DFT results

EAM (force field) run on NiAg₈ intermetallic (I4/mmm, tetragonal) finished: wavenumber of the lowest-lying optical phonon at the Brillouin zone centre (negative if imaginary) = 85.37 cm-1
DFT (PBEsol) run on GaLuB₂O₆ (R3̄, rhombohedral) finished: wavenumber of the lowest-lying optical phonon at the Brillouin zone centre (negative if imaginary) = 129.2 cm-1, relative permittivity εr (electronic contribution, averaged over directions) = 3.624, directionally averaged long-wavelength refractive index = 1.904, optical anisotropy Δn (ne − no) = -0.098